At the PET-MAD-S 1.6 (machine-learned potential) level, InGaPAs (R3m, #160) ((0001) biaxial strain, ε = -1.5%) shows a strain energy per atom of 4.614 meV/atom and an avg. in-plane stress (+ = tension) of -2.074 GPa.
At the DFT (PBEsol) level, LuYAl2O6 (I-42m, #121) shows a heat of formation of -3.42 eV/atom.
At the DFT (PBEsol) level, Ti4C3N (R-3m) (+1.2% biaxial strain in the (0001) plane) shows a strain perpendicular to the (0001) plane of -0.605 %.
At the PBE+D3(BJ) level, 1T-SnSe2 (P-3m1, #164) shows a calculated bandgap of 0.32 eV. Experimentally, SnSe2 (P-3m1) has a band gap of 1.03 eV (CdI2 type, single crystal, 77 K, indirect, forbidden transitions, phonon energy ignored, optical absorption edge).
At the rev-vdW-DF2 level, SnGe3Se4 (Cm) (+6.75% shear strain between [001] and [010]) shows a strain energy per atom of 16.24 meV/atom and a shear component of the stress tensor of 3.060 GPa.
According to PET-OMat-S (machine-learned potential), Ru2Pd2Si3Ge (Pm, #6) has a frequency of the lowest Γ-point optical mode (negative values denote imaginary frequencies) of 98.02 1/cm.
According to r2SCAN meta-GGA, TiSn3Se8 (R-3m, #166) has a ρ of 5.442 g/cm^3, a ⟨dNN⟩ of 2.649 Å, a lattice parameter a of 7.730 Å, a c-axis lattice parameter of 18.32 Å and an average Se-site bond length (3 nearest neighbors) of 2.688 Å.
According to DFT (PBEsol), Li7NbO6 (R3, #146) ((0001) biaxial strain, ε = +1%) has an atomic volume of 9.3 A^3/atom.